Simulation summary

Within r²SCAN, Hf3SiC (space group Cmcm, orthorhombic) is found to have a root-mean-square band velocity at EF of 4.66 10⁵ m/s, a plasma frequency along the a axis of 5.28 eV, an unscreened plasma frequency along b of 3.21 eV and a plasma energy along the c direction of 3.29 eV.